{"formula": "adsorbed HCOO on chd-precovered (1.2 nm⁻²) Ru(10-15)", "case": "1.69 nm² cell, chd: 1,3-cyclohexadiene", "xc": "r2SCAN+rVV10//rev-vdW-DF2", "remark": "the same calculation in rev-vdW-DF2 missed its lab check on clean surfaces; the clean surface's cell may differ in width", "change in adsorption energy from the clean surface (positive if weaker) [eV]": 0.21}
{"formula": "InGaZnO₄ (amorphous, OH coverage 6.9 nm⁻²)", "case": "reaction O-H* + SnCl4 → O-SnCl3* + HCl (first ligand exchange), 1.16 nm² cell", "xc": "HSE06-D3(BJ)//r2SCAN+rVV10", "remark": "not checked against measurements; one patch of a glass that a learned potential made; other bonds change too", "reaction energy (from the separated reactants to the separated products) [eV]": -0.74}
{"formula": "V_O defect in amorphous In-Al-Zn oxide, In/Al/Zn = 3/1/2", "case": "Fermi level at the conduction band minimum, against ½O2", "xc": "HISS", "remark": "a learned potential made the glass; not checked against measurements; some of its traps are shallow in r2SCAN, and may ionise in a larger cell", "standard deviation over sites of the formation energy (charge 0) [eV]": 0.87}
{"formula": "monoclinic HfO₂", "case": "W–vacancy complex (WHf–VO), on the O site with 3 Hf neighbours at a mean 2.08 Å, net spin 2 μB at charge +2 and 1 μB at charge +1, in a metastable form at charge +2 and +1", "xc": "HSE06", "remark": "such energies were too low in their lab check", "vertical emission energy if radiative (electron capture at charge +2) [eV]": 1.35, "vertical photoionization energy (electron release from charge +1) [eV]": 3.33}
{"formula": "reaction CoH(tmeda)Cl* → Co(tmeda)Cl* + H* on Co(0001)", "case": "tmeda: tetramethylethylenediamine", "xc": "harmonic transition-state theory on RPBE//rev-vdW-DF2", "remark": "only an estimate, as no saddle converged", "log10 of the forward rate constant in s⁻¹ (200 °C)": 6.0, "log10 of the forward rate constant in s⁻¹ (300 °C)": 7.2, "log10 of the forward rate constant in s⁻¹ (400 °C)": 8.0}
{"formula": "transfer of one hydrogen atom from (CH₃)₂NNH₂* to the surface, leaving CH₃N(CH₂)NH₂*, on Rh(111) initially covered with 1.9 EtCp groups/nm²", "case": "1.57 nm² cell", "xc": "rev-vdW-DF2", "remark": "this method missed its lab check on clean surfaces' barriers; the clean surface's cell may differ in width", "energy of the transition state less that on the clean surface, both relative to the gas [eV]": 0.58}
{"formula": "amorphous 1:3:6 indium-gallium-zinc oxide", "case": "O atom (bonded to 2 Ga and 1 Zn; 2.85 Å from the defect) at interstitial H (charge -1; as a hydroxyl; nearest metals Zn at 2.4 Å, Ga at 2.4 Å, Zn at 2.5 Å, Zn at 2.6 Å and Ga at 2.6 Å)", "xc": "LAK on r2SCAN geometries", "remark": "such values missed their lab check; a learned potential made the glass; metals trap two of the electrons, and in HSE06 such forms are almost never as stable as charge +1; includes a lasting rearrangement of the glass; the sign means little, as η is near 1", "quadrupole coupling C_Q of ¹⁷O [MHz]": -4.01}
{"formula": "amorphous SiO₂ film with TaN(001) top and bottom electrodes and 4.0 × 10¹⁴ cm⁻² of extra oxygen", "case": "Si atom (bonded to 3 O at 1.65 to 1.70 Å and 1 Si at 2.41 Å; 1.2 Å from the defect's centre; 5.1 Å into the amorphous SiO2 from the electrode's outer plane) at an O vacancy (3.9 Å into the amorphous SiO2 from the electrode's outer plane) in a stack", "xc": "r2SCAN ΔSCF", "remark": "atoms' shifts narrowly missed their lab check; one small model of the interface; the frozen core made Si's shifts 12% too large in test molecules", "core-level Si 2p binding-energy shift (relative to the same atom without the defect) [eV]": -0.91}
{"formula": "clean wurtzite ZnO(10-10) surface", "case": "reaction SiCl3* → SiCl2* + Cl* (further dissociation; following Si2Cl6 → SiCl3* + SiCl3*; the grafted Si is bonded to one O of the surface; SiCl3 = trichlorosilyl), 1.34 nm² cell", "xc": "r2SCAN+rVV10", "zero-point correction to the activation barrier [eV]": -0.02, "zero-point correction to the reaction energy [eV]": -0.01}
{"formula": "hydrogenated amorphous silicon, with 10% H (modelled as H12Si108)", "case": "reaction Si-Si + HBr → Si-Br + H-Si of one molecule with one Si-Si bond, at one 2.29 Å bond picked as typical, with the attacked Si bonded to 1 H and 3 Si, and the leaving Si to 4 Si at angles of 103°, 113° and 123° to the bond, before the molecule comes", "xc": "r2SCAN+rVV10", "remark": "a learned potential made the glass", "Bader charge of the attacked Si [e]": 0.36, "Bader charge of the leaving Si [e]": -0.02}
{"formula": "gaseous MoMeF2", "case": "name: difluoro(methyl)molybdenum", "xc": "binary-encounter-Bethe (BEB) theory on G0W0 levels//ωB97X-D3(BJ)", "remark": "not checked against measurements", "total electron-impact ionization cross section at 70 eV [Å²]": 10.5, "total electron-impact ionization cross section at 100 eV [Å²]": 10.7, "total electron-impact ionization cross section at 200 eV [Å²]": 9.05, "total electron-impact ionization cross section at 500 eV [Å²]": 5.62, "total electron-impact ionization cross section at 1000 eV [Å²]": 3.49}
{"formula": "Si₂Cl₆(ads) → SiCl₂SiCl₃(ads) + Cl(ads) on Si-terminated IrSi(011), axes b < a < c, at an P precoverage of 10.2 nm⁻²", "case": "1.57 nm² cell", "xc": "harmonic transition-state theory on RPBE//rev-vdW-DF2", "remark": "the saddle has no imaginary mode on a rigid slab; DFT didn't follow the whole path", "log10 of the reaction probability per collision from the gas (300 °C)": -19.1}
{"formula": "cubic GaAs", "case": "Cu–Si complex (CuGa–SiGa), in its lowest form at each charge", "xc": "HSE06", "lowest principal value of the elastic dipole (positive if it expands the crystal) (charge 0) [eV]": -7.9, "middle principal value of the elastic dipole (positive if it expands the crystal) (charge 0) [eV]": -2.3, "highest principal value of the elastic dipole (positive if it expands the crystal) (charge 0) [eV]": -1.3}
{"formula": "protolytic elimination of HN(CH₃)₂ from SiH₃N(CH₃)₂ + CH₃CH₂OH to form SiH₃OCH₂CH₃ in the gas phase", "xc": "transition-state theory with Eckart tunneling on PW6B95-D3(BJ)//ωB97X-D3(BJ)", "remark": "the same calculation in ωB97M-V missed its lab check on rates", "log10 of the rate constant in cm³ molecule⁻¹ s⁻¹ (100 °C, high-pressure limit)": -23.2, "log10 of the rate constant in cm³ molecule⁻¹ s⁻¹ (200 °C, high-pressure limit)": -21.6, "log10 of the rate constant in cm³ molecule⁻¹ s⁻¹ (300 °C, high-pressure limit)": -20.6, "log10 of the rate constant in cm³ molecule⁻¹ s⁻¹ (400 °C, high-pressure limit)": -19.8}
{"formula": "interstitial Ag in amorphous Zr₂Al₂O₇", "case": "mean over cells' lowest sites", "xc": "r2SCAN", "remark": "not checked against measurements; a learned potential made the glass; charge or spin leaves the guest in some cells", "transition level above valence band (+1/-1) [eV]": 3.35}
{"formula": "clean monoclinic ZrO₂(-111) surface", "case": "band of the skeletal bend at N bonded to two C and two Zr (mixed with the antisymmetric Zr-N stretch of N bonded to two C and two Zr; skeletal bend at Zr bonded to N and six O; the lower in wavenumber of 2 such; one mode per cell) at the reacting site after the step SiMe3(NMe2) → SiMe3* + NMe2*, 1.3 nm² cell", "xc": "PBEsol", "remark": "not checked against measurements; the product may have lower forms; less sure, as it couples to atoms that were held", "infrared intensity (per cell, field normal to the surface) [km/mol]": 7.0}
{"formula": "gas-phase dissociation TePhCl⁻ → TeCl + Ph⁻", "xc": "ωB97M-V//ωB97X-D3(BJ)", "remark": "not checked against measurements", "dissociation energy at 0 K [eV]": 3.23}
{"formula": "amorphous gallium zinc oxide with an atomic Ga:Zn ratio of 1:2", "case": "O atom (neighbours Ga at 1.88 Å (which has 4 O), Ga at 1.88 Å (4 O), Zn at 2.04 Å (3 O); 3.13 Å from the defect) at an O vacancy with one H 2.4 Å away (charge -1; as H on metal; the missing O was bonded to 1 Ga and 3 Zn; the metals nearest to the vacant site are Zn at 1.6 Å, Ga at 1.8 Å, Zn at 2.0 Å, Zn at 2.5 Å and Zn at 3.5 Å)", "xc": "LAK ΔSCF on r2SCAN geometries", "remark": "not checked against measurements; a learned potential made the glass; metals trap two of the electrons, and in HSE06 such forms are almost never as stable as charge +1; without the cell's charged background, about 0.2 eV higher per unit of positive charge", "core-level O 1s binding-energy shift (relative to its element's mean in the defect-free film) [eV]": -0.28}
{"formula": "a parallel bilayer of MgCl2 on GaS in AbbA AbC stacking", "case": "sites lettered from the bottom, anions in capitals, strained to a common lattice", "xc": "LDA", "remark": "not checked against measurements", "energy relative to AbbA BcA stacking [meV per unit cell]": 39.57, "interlayer spacing between the facing atomic planes [Å]": 3.641, "electrostatic potential step (vacuum above minus below) [mV]": 38.3}
{"formula": "fluorinated m-HfO₂(-111) with 18.3 F/nm²", "case": "reaction Hf(OCH3)* + 3 F* → Hf vacancy + HfF3(OCH3)(g) at a top Hf atom (originally bonded to 6 F; already out on the surface, 6.3 Å from its lattice site), in a rebuilt form of the surface, 1.31 nm² cell", "xc": "r2SCAN+rVV10", "remark": "not checked against measurements; includes a rearrangement of the surface; the surface has many rebuilt forms, and lower ones may exist; the surface is metastable, as it has a lower form", "desorption energy of the etch product [eV]": 2.95}
{"formula": "α-Al2O3", "sg": "R-3c", "case": "Cl on O's site next to Ge on Al's site, charge +1, spin 1/2, about C1 symmetry, nucleus: Al with 5 O at 1.77 to 2.02 Å and 1 Cl at 2.12 Å, 4.07 Å from the atom with the most spin", "xc": "r2SCAN on HSE06 geometries", "remark": "this charge is never the stable one", "quadrupole coupling eQVzz/h of ²⁷Al [MHz]": -5.20, "net spin on the atom (in its Voronoi cell) [electrons]": 0.004}
{"formula": "IrO₂", "sg": "P4₂/mnm", "case": "zirconium impurity atoms dissolved, rich limits set by the pure elements or spontaneous vacancies, ignoring other compounds", "xc": "optB86b-vdW on r2SCAN geometries", "remark": "the same calculation in r2SCAN missed its lab check; this route is in doubt", "equilibrium activation energy of diffusion by Ir vacancies, from its most stable site (Ir-rich) [eV]": 7.57, "equilibrium activation energy of diffusion by Ir vacancies, from its most stable site (O-rich) [eV]": 4.73}
{"formula": "the aqueous oxidation of the Ge-Ge bond of Ge(OGeH3)2(GeH3)-GeH3 (a cluster model of germanium under its native oxide) by H2O2", "case": "3 further explicit waters, etchant at 1 mol/L, an alternative to the lowest path found, multistep oxidation", "xc": "PBE0-D3(BJ)/SMD//B3LYP-D4", "remark": "this method missed its lab check; ωB97M-V's barriers for Ge and SiGe are far above those from measured etch rates", "Gibbs energy barrier at 25 °C (largest rise from the reactants or any minimum reached first) [kJ/mol]": 121.0}
{"formula": "β-Ga2O3 (C2/m) with Pb on 1.67% of the Ga sites (6.3×10²⁰ cm⁻³)", "case": "periodic array of neutral dopants, site beside 6 O, at the undoped r2SCAN lattice, site symmetry m, no spin-orbit coupling", "xc": "TASK on r2SCAN geometries", "remark": "not checked against measurements; another form is close in energy, and other methods may prefer it", "shift on doping of the lowest level into which the valence band edge splits (minority spin) [eV]": -0.169, "spectral weight of the lowest level into which the valence band edge splits (minority spin) [%]": 8, "shift on doping of the second-lowest level into which the valence band edge splits (minority spin) [eV]": 0.014, "spectral weight of the second-lowest level into which the valence band edge splits (minority spin) [%]": 90}
{"formula": "Al2SiO5 on GaN(0001)", "case": "N atom (bonded to 1 Si at 1.89 Å and 3 Ga at 1.95 to 1.98 Å; bonded to the added Si; 1.6 Å into the GaN from the interface at the Ga face (0001) of GaN) at a Ga dangling bond (backed by three N) with Si in place of the Ga (charge 0; 0.7 Å into the GaN from the interface at the Ga face (0001) of GaN) in a stack", "xc": "HSE06 ΔSCF", "remark": "atoms' shifts narrowly missed their lab check; one small model of the interface", "core-level N 1s binding-energy shift (relative to the same atom without the defect) [eV]": 0.20}
{"formula": "yttrium-doped HfO₂ in the polar Pca2_1 phase, Y on 12.5% of cation sites with compensating V_O on 3.12% of O sites", "case": "(001) film at +2% biaxial strain, one quasi-random Hf28Y4O62 cell", "xc": "r2SCAN+rVV10", "volume per cation site [Å³]": 34.82, "mean polar displacement of the anions from their fluorite sites [Å]": 0.232, "mean in-plane stress (positive if tensile) [GPa]": 7.8}
{"formula": "clean (111)A surface of InP with 2×2 reconstruction", "case": "reaction Ga(CH3)3(g) → Ga(CH3)2* + CH3* (dissociative adsorption; Ga(CH3)2 goes to the P atom and CH3 to the In atom) at two bonded surface atoms (bare In and bare P), 1.80 nm² cell", "xc": "ωB97M-V//r2SCAN+rVV10", "remark": "r2SCAN+rVV10 missed its lab check on barriers", "activation barrier (from the adsorbed state) [eV]": 0.18, "transition-state energy (relative to the separated reactants) [eV]": -0.67, "reverse barrier [eV]": 0.62, "overall barrier (largest rise from any state to a later one) [eV]": 0.18}
{"formula": "hydrogen interstitial (H_i) in amorphous In-Sn oxide with In:Sn = 1:1", "case": "mean over sites", "xc": "r2SCAN", "remark": "a learned potential made the glass; not checked against measurements", "lowest single-hop barrier (charge +1, the proton moves to another O) [eV]": 0.78}
{"formula": "the reactant complex of the gas-phase ligand exchange SiBr4 + Al(C2H5)3 → SiBr3CH2CH3 + Al(C2H5)2Br", "case": "singlet", "xc": "ωB97X-D3(BJ)", "Al-Br distance (bond that the reaction forms) [Å]": 2.81, "Al-Br Mayer bond order (bond that the reaction forms)": 0.22}
{"formula": "bare α-quartz SiO2(0001), closed by siloxane bridges", "case": "band of the rock of CH3 bonded to N (mixed with the antisymmetric N-C stretch of CH3 bonded to N; the 4th highest in wavenumber of 4 such; one mode per cell) at the reacting site after the step SiMe3(NMe2) → SiMe3* + NMe2*, 1.4 nm² cell", "xc": "r2SCAN+rVV10", "remark": "the product may have lower forms", "share of the named motion in the band [%]": 66}
{"formula": "the gas-phase ligand exchange TiBr4 + Ga(CH3)3 → Ti(CH3)Br3 + Ga(CH3)2Br", "xc": "PBE0-D3(BJ)//ωB97X-D3(BJ)", "remark": "not checked against measurements", "transition-state enthalpy at 298 K (relative to the separated reactants, singlet path, step 2 of 2) [kJ/mol]": 6.8}
{"formula": "amorphous Al₂SiO₅ network", "case": "reaction Al-O + H2 → Al-H + H-O of one molecule with one Al-O bond, at one 1.87 Å bond picked as typical, with the attacked Al bonded to 5 O, and the leaving O to 4 Al at angles of 84°, 123° and 138° to the bond, with the molecule beside it, before it reacts", "xc": "r2SCAN+rVV10", "remark": "a learned potential made the glass", "distance from the attacked Al to the leaving O [Å]": 1.88, "distance from the attacked Al to the molecule's attacking H [Å]": 3.18, "distance from the molecule's attacking H to the transferred H [Å]": 0.75, "distance from the leaving O to the transferred H [Å]": 2.63}